Computed values

[AMSET without the carriers' screening of phonons (r2SCAN's bands fitted to HSE06's, with spin-orbit coupling)] PdSe3Si (C2/m): peak power factor with holes at 900 K by AMSET along the best axis = 34.6 μW/(cm K²), conductivity with 10¹⁹ holes per cm³ at 900 K by AMSET = 6 S/cm, mobility with 10¹⁹ holes per cm³ at 900 K by AMSET = 4 cm²/(V s)